Calculated properties

intermetallic ZrIrIn2 in Cmcm by DFT-r2SCAN => interband ε2 (0.5 eV) 42, interband ε2 (0.75 eV) 34, interband ε2 (1 eV) 36, interband ε2 (1.25 eV) 30, interband ε2 (1.5 eV) 35, interband ε2 (2 eV) 26
CaNi3P2 (calcium nickel phosphide) in C2/m by DFT-r2SCAN => permittivity at 633 nm (ε1) -2.2, permittivity at 633 nm (ε2) 12
Sb5Se5S2 in C2/m, 121Sb Mössbauer effect by r2SCAN+rVV10 => mean isomer shift against InSb -6.69 mm/s
A-site-ordered perovskite Mn4Cu3GdO12 by r2SCAN+U => log moment slope with log volume 0.54, hydrostatic bulk modulus 218 GPa
Zn4TlP3 in R-3m by DFT-r2SCAN => volume 20.0 Å³ per atom
Pd2BiSb (palladium bismuth antimonide) in Pbcm by DFT-r2SCAN => electrons per atom (filled shells, Sb 5s) 1.7, band centre from the Fermi level (filled shells, Sb 5s) -9.67 eV, electrons per atom (filled shells, Sb 5p) 3.2, band centre from the Fermi level (filled shells, Sb 5p) -3.64 eV
K4Ag3Br10 (potassium silver bromide) in I4/mmm by r2SCAN+rVV10 => permittivity at 633 nm (ε1) 0.18, permittivity at 633 nm (ε2) 1.3
K6PdAs2 (potassium palladium arsenide) in R-3m by DFT-r2SCAN => r2SCAN gap without the coupling 0.15 eV
RbPdTe (rubidium palladium telluride) in C2/m by r2SCAN+rVV10 => plasma frequency 3.13 eV, rms Fermi velocity 5.95 ×10⁵ m/s, resistivity times mean free path 32.5 ×10⁻¹⁶ Ω m², lowest plasma frequency 0.12 eV, highest plasma frequency 4.63 eV, resistivity times mean free path along best axis 16.0 ×10⁻¹⁶ Ω m²
Al4B6O15 in R3 by DFT-r2SCAN => bulk modulus 113 GPa
intermetallic Y4Mg3Fe in P4/mmm by DFT-r2SCAN => magnetisation 0.070 T, spin polarisation at Fermi level -27 %
intermetallic Ti4CrFe3 in P4/mmm by DFT-r2SCAN => bulk modulus 178 GPa